Computed values

1. gas-phase reaction Al(N(CH3)2)2Cp → AlH(N(CH3)2)Cp + CH3NCH2: CCSD(T)//PBE0-D3(BJ) (remark: the same calculation in ωB97M-V missed its lab check on main-group barriers) activation enthalpy at 298 K (one step) 178.0 kJ/mol
2. loss of one H atom from adsorbed CH3CHCH2 to the Al/Rh-terminated RhAl(110) surface, leaving CH3CCH2* and H*: rev-vdW-DF2 (remark: this method missed its lab check) reaction barrier measured from the adsorbed reactant 0.83 eV, E_a,app (from the gas-phase reactant) -0.20 eV